Computed values

According to r2SCAN + SOC, n-type conduction in gamma-GeSe (P6₃mc, hexagonal) (remark: The undoped crystal's own electrons and holes change the coefficient by 10 μV/K or more up to 10¹⁹ per cm³ at 300 K, up to 10²⁰ at 600 K and up to 10²⁰ at 900 K, and the second set's often at heavier doping and lower temperature too. Those values hang on the gap, and on giving electrons and holes the same relaxation time. r2SCAN usually makes a gap too narrow. HSE06 gives these bands a gap of 0.21 eV) has a Seebeck coefficient at 300 K (doping 1e+18 per cm³) of -158 μV/K, a Seebeck coefficient at 300 K (doping 1e+19 per cm³) of -262 μV/K, a Seebeck coefficient at 300 K (doping 1e+20 per cm³) of -142 μV/K and a Seebeck coefficient at 300 K (doping 1e+21 per cm³) of -47 μV/K.
According to r2SCAN + SOC, electrons in BaSb2F12 (P-1) has a Seebeck coefficient at 900 K (doping 1e+18 per cm³) of -608 μV/K, a Seebeck coefficient at 900 K (doping 1e+19 per cm³) of -410 μV/K, a Seebeck coefficient at 900 K (doping 1e+20 per cm³) of -219 μV/K and a Seebeck coefficient at 900 K (doping 1e+21 per cm³) of -62 μV/K.
According to r²SCAN, Bi₂P₄O₁₃ (C2/c, monoclinic) has a theoretical least direct gap with spin-orbit coupling of 4.45 eV.
According to r²SCAN, ScO (Pmmn, orthorhombic) has an electron phonon coupling lambda of 0.21, a three lowest branches share of lambda of 10 %, a superconducting temperature of 0.00 K, a superconducting temperature anisotropic of 0.00 K, a Sommerfeld coefficient with phonon enhancement of 1.2 mJ/(K² mol of formula units) and a states of both spins at Fermi level of 0.21 per eV per atom.
At the r²SCAN level, MgCdTe₂ (Pmn2₁, orthorhombic) shows a band gap's slope at 300 K of -0.63 meV/K, a band gap's zero point shift of -75 meV, a band gap's shift at 300 K of -225 meV, a band gap's change from 0 to 300 K of -150 meV and a mean electronic permittivity of 6.00.
At the r2SCAN + SOC level, BiRhTeO₆ (P3̄1c, trigonal) (remark: The undoped crystal's own electrons and holes change the coefficient by 10 μV/K or more up to 10¹⁸ per cm³ at 900 K, and the second set's often at heavier doping and lower temperature too. Those values hang on the gap, and on giving electrons and holes the same relaxation time. r2SCAN usually makes a gap too narrow. HSE06 gives these bands a gap of 2.36 eV) shows a undoped Seebeck coefficient with scattering by density of states (600 K) of -790 μV/K and a undoped Seebeck coefficient with scattering by density of states (900 K) of -578 μV/K.
According to r²SCAN, MgZr₂O₅ (Cmcm, orthorhombic) (absolute temperature 300 K) has a lattice thermal conductivity of 9.4 W/(m K), an isotopically pure lattice thermal conductivity of 9.5 W/(m K), a lattice thermal conductivity in 100 nm grains of 5.1 W/(m K), a lattice thermal diffusivity of 4.0 mm²/s, an isochoric heat capacity of 2.34 MJ/(m³ K) and a heat capacity weighted anharmonic linewidth percent of frequency of 2.6.
According to r2SCAN+rVV10 and r2SCAN, Sn(SCN)F (Pnma, orthorhombic) has an electron Frohlich coupling of 5.27, an electron polaron binding of 152 meV and a mean longitudinal polar phonon of 27 meV.
According to r²SCAN, BaTiOF₄ (Pbcm, orthorhombic) has a mean phonon frequency (Ba) of 90 cm-1, a mean phonon frequency (Ti) of 351 cm-1, a mean phonon frequency (O) of 440 cm-1 and a mean phonon frequency (F) of 278 cm-1.
At the r²SCAN level, Sc₂O₂Se (P6₃/mmc, hexagonal) shows a highest phonon frequency of 629 cm-1, a mean phonon frequency of 305 cm-1, a Debye temperature of the mean phonon frequency of 585 K, a widest phonon gap of 0 cm-1, a zero point energy of 56.7 meV/atom and an isochoric specific heat at 298 K of 0.510 J/(g K).
At the r²SCAN level, Mg4SnSi (R-3m) (at 600 K) shows a frequency below which heat is carried in 100 nm grains (50%) of 76 cm-1 and a frequency below which heat is carried in 100 nm grains (90%) of 216 cm-1.
At the r2SCAN+rVV10 level, ZrSnSeS₃ (Pmn2₁, orthorhombic) shows a mean phonon frequency (Zr) of 134 cm-1, a mean phonon frequency (Sn) of 124 cm-1, a mean phonon frequency (Se) of 147 cm-1 and a mean phonon frequency (S) of 234 cm-1.